initially unpassivated silicon (111), 2×2 adatom model with rest atoms, after adsorbing 10.4 fluorine atoms per nm², periodic surface cell, 1.53 nm² in area | r²SCAN+rVV10 (remark: a rebuilt layer, which a real surface needn't reach; this method missed its lab check on level shifts) | highest occupied level of the slab's upper half (relative to vacuum) -6.60 eV | lowest unoccupied level of the slab's upper half (relative to vacuum) -5.42 eV